Calculated properties

At the r2SCAN level, HfTiW4 (space group F-43m, cubic) shows an average DOS within approximately ±0.4 eV of the Fermi level of 0.441 states/eV per atom.